Computed values

aqueous-phase [Co(C5H5N)(H2O)5]2+, octahedral, quartet, ligand bound by 1 ring N; ligand, in any protonation state: pyridine by B3LYP-D4/C-PCM with no outer waters => highest normal-mode frequency (harmonic) 3831 cm-1
[TiO(C2H4NO2)(OH)3(H2O)]²⁻ dissolved in water, distorted octahedral, singlet, ligand bound by 1 amine N; ligand, in any protonation state: glycinate by B3LYP-D4/C-PCM with no outer waters => highest normal-mode frequency (harmonic) 3825 cm-1
[Pt(OH)2(H2O)2] in water, singlet with a square-planar ligand arrangement by B3LYP-D4/C-PCM with no outer waters => highest normal-mode frequency (harmonic) 3781 cm-1
[InF2(OH)(H2O)3] in water, singlet octahedral complex by B3LYP-D4/C-PCM with no outer waters => highest normal-mode frequency (harmonic) 3819 cm-1
[NiCl4(H2O)2]²⁻ dissolved in water, octahedral coordination, spin triplet by B3LYP-D4/C-PCM with no outer waters (remark: a species may have a lower form) => highest normal-mode frequency (harmonic) 3748 cm-1
[Fe(C2H6O7P2)(H2O)4] in water, octahedral, quintet, ligand bound by 2 phosphoryl O, protonated at alcohol O and phosphoryl O ×2; ligand, in any protonation state: 1-hydroxyethane-1,1-diphosphonate by B3LYP-D4/C-PCM with no outer waters => highest normal-mode frequency (harmonic) 3836 cm-1
[Sn(OH)(H2O)5]3+ (solvent: water), singlet octahedral complex by B3LYP-D4/C-PCM with no outer waters => highest normal-mode frequency (harmonic) 3744 cm-1
aqueous species WO(O2)2(OH)(H2O)⁻, distorted pentagonal bipyramidal, singlet, ligand bound by 4 O; ligand, in any protonation state: peroxide by B3LYP-D4/C-PCM with no outer waters => highest normal-mode frequency (harmonic) 3832 cm-1
[Sn(C2H3O2)(OH)3(H2O)2] in water, distorted octahedral, singlet, ligand bound by 1 carboxyl O; ligand, in any protonation state: acetate by B3LYP-D4/C-PCM with no outer waters => highest normal-mode frequency (harmonic) 3793 cm-1
[SnF2(H2O)] in water, distorted trigonal pyramidal, singlet by B3LYP-D4/C-PCM with no outer waters => highest normal-mode frequency (harmonic) 3796 cm-1
[MoO3(H2SiO4)]²⁻ dissolved in water, tetrahedral, singlet, ligand bound by 1 O, protonated at O ×2; ligand, in any protonation state: silicate by B3LYP-D4/C-PCM with no outer waters => highest normal-mode frequency (harmonic) 3824 cm-1
aqueous [SbF5(OH)]⁻, octahedral, singlet by B3LYP-D4/C-PCM with no outer waters => highest normal-mode frequency (harmonic) 3744 cm-1
[Fe(C3H4N2)(OH)(H2O)4]+ in aqueous media, octahedral, quintet, ligand bound by 1 ring N, protonated at ring N; ligand, in any protonation state: pyrazole by B3LYP-D4/C-PCM with no outer waters => highest normal-mode frequency (harmonic) 3836 cm-1
aqueous [Ge(HO2)3(OH)3]²⁻, octahedral, singlet, ligand bound by 3 O, protonated at O ×3; ligand, in any protonation state: peroxide by B3LYP-D4/C-PCM with no outer waters => highest normal-mode frequency (harmonic) 3804 cm-1
[Sr(C2H4NO2)(H2O)7]+ in aqueous media, dodecahedral, singlet, ligand bound by 1 carboxyl O; ligand, in any protonation state: glycinate by B3LYP-D4/C-PCM with no outer waters => highest normal-mode frequency (harmonic) 3855 cm-1
[In(NH3)6]3+ (solvent: water), singlet octahedral complex by B3LYP-D4/C-PCM with no outer waters => highest normal-mode frequency (harmonic) 3555 cm-1
aqueous-phase [Ru(H2O)6]2+, singlet octahedral complex by B3LYP-D4/C-PCM with no outer waters => highest normal-mode frequency (harmonic) 3801 cm-1
aqueous-phase [Zr(C2H5NO2)(OH)2(H2O)4]2+, distorted dodecahedral, singlet, ligand bound by 2 carboxyl O, protonated at amine N; ligand, in any protonation state: glycinate by B3LYP-D4/C-PCM with no outer waters => highest normal-mode frequency (harmonic) 3827 cm-1
[Zn(S2O3)(H2O)5] in water, octahedral, singlet, ligand bound by 1 S; ligand, in any protonation state: thiosulfate by B3LYP-D4/C-PCM with no outer waters => highest normal-mode frequency (harmonic) 3831 cm-1
[ZnF(OH)(H2O)3] in water, trigonal-bipyramidal coordination, total spin 0 by B3LYP-D4/C-PCM with no outer waters => highest normal-mode frequency (harmonic) 3836 cm-1
[Mn(NH3)(OH)(H2O)4]+ in aqueous media, total spin 5/2 in an octahedral environment by B3LYP-D4/C-PCM with no outer waters => highest normal-mode frequency (harmonic) 3836 cm-1
aqueous [Ni(C6H4O2)(H2O)4], octahedral, triplet, ligand bound by 2 phenolic O; ligand, in any protonation state: catecholate by B3LYP-D4/C-PCM with no outer waters (remark: a structure keeps a stray imaginary mode) => highest normal-mode frequency (harmonic) 3831 cm-1
[Ni(C6H4O2)2(H2O)2]²⁻ dissolved in water, octahedral, triplet, ligand bound by 4 phenolic O; ligand, in any protonation state: catecholate by B3LYP-D4/C-PCM with no outer waters => highest normal-mode frequency (harmonic) 3830 cm-1
[PtCl3(OH)]²⁻ dissolved in water, singlet with a square-planar ligand arrangement by B3LYP-D4/C-PCM with no outer waters => highest normal-mode frequency (harmonic) 3757 cm-1
aqueous species Au(SO4)(H2O)⁻, linear, singlet, ligand bound by 1 sulfuryl O; ligand, in any protonation state: sulfate by B3LYP-D4/C-PCM with no outer waters => highest normal-mode frequency (harmonic) 3777 cm-1
aqueous-phase [VCl(H2O)5]2+, octahedral coordination, spin triplet by B3LYP-D4/C-PCM with no outer waters => highest normal-mode frequency (harmonic) 3808 cm-1
[WO2(C2HO4)(C2H2O4)(OH)(H2O)] in water, distorted octahedral, singlet, ligand bound by 2 carboxyl O, protonated at carboxyl O ×3; ligand, in any protonation state: oxalate by B3LYP-D4/C-PCM with no outer waters => highest normal-mode frequency (harmonic) 3768 cm-1
aqueous [Sb(C2H4NO2)(OH)3]⁻, seesaw, singlet, ligand bound by 1 amine N; ligand, in any protonation state: glycinate by B3LYP-D4/C-PCM with no outer waters => highest normal-mode frequency (harmonic) 3782 cm-1
[NbO(NH3)(OH)3(H2O)] in water, distorted octahedral singlet complex by B3LYP-D4/C-PCM with no outer waters => highest normal-mode frequency (harmonic) 3840 cm-1
aqueous species TeO(H3SiO4)(OH)4⁻, octahedral, singlet, ligand bound by 1 O, protonated at O ×3; ligand, in any protonation state: silicate by B3LYP-D4/C-PCM with no outer waters => highest normal-mode frequency (harmonic) 3810 cm-1
[Ba(H3SiO4)(H2O)7]+ in aqueous media, dodecahedral, singlet, ligand bound by 1 OH, protonated at O ×2 and coordinated O; ligand, in any protonation state: silicate by B3LYP-D4/C-PCM with no outer waters => highest normal-mode frequency (harmonic) 3848 cm-1
[Ga(OH)3(H2O)2] in water, trigonal-bipyramidal coordination, total spin 0 by B3LYP-D4/C-PCM with no outer waters => highest normal-mode frequency (harmonic) 3821 cm-1